Simulation summary

LaBiO2Br2 (P4mm) by DD-r2SCANH => theoretical smallest direct gap 3.946 eV